Simulation summary

Formula	Space group	System	Theory	Deformation potential constant E_1 for electrons [eV]
Zn2BiSb3 (zinc bismuth antimonide)	P21/c	-	strained cells' levels (r2SCAN, without spin-orbit coupling)	2.4
Ag2CdSiTe3S	Cm	-	strained cells' levels (r2SCAN, without spin-orbit coupling)	6.1
CuZnAuSiTe4	I-4	temperature: 600, bands: hse06, carriers: electrons, doping: 19	strained cells' levels (r2SCAN, without spin-orbit coupling)	5.3
RaCd2Sb2	Pnma	temperature: 600, bands: hse06, carriers: electrons, doping: 19	strained cells' levels (r2SCAN, without spin-orbit coupling)	4.3